Simulation summary

Y-Co compound Y3Co [Pnma]; r2SCAN meta-GGA; net moment 0.0 μB per atom
AgAsO4Sr [Pnma]; HSE06 hybrid DFT; theoretical least direct gap 3.74 eV; density 5.18 g/cm³